First-principles data

Formula & Space group & System & Functional & Remark & Result \\
\hline
tetragonal Nb$_{8}$Ni$_{2}$PdSb$_{4}$ & I-42m & Ar$_{i}$ defect & r2SCAN & - & relaxation volume of one Ar interstitial 28.2 Å3; difference in total cell magnetic moment (with minus without one interstitial Ar atom) 0.00 μ_B \\
tetragonal Zr$_{3}$SiO$_{8}$ & I-42m & Ar$_{i}$ defect & r2SCAN & with one O atom pushed out of its site & relaxation volume of one Ar interstitial 15.5 Å3 \\
tetragonal Cu$_{3}$AsTe$_{4}$ & I-42m & Ar$_{i}$ defect & r2SCAN+rVV10 & - & relaxation volume of one Ar interstitial 23.1 Å3; difference in total cell magnetic moment (with minus without one interstitial Ar atom) 0.00 μ_B \\